| Crystal | System | Method | Remark | Energy relative to the bulk rutile (P42/mnm) phase [meV per cation] | Energy of the crystal that it was cut from relative to the bulk rutile (P42/mnm) phase [meV per cation] |
|---|---|---|---|---|---|
| a free-standing (112) film of 10 cation layers cut from anatase (I41/amd) TiO2 | bare | r2SCAN+rVV10 | not checked against measurements; these methods wrongly put other TiO2 phases below rutile | 210.8 | -4.3 |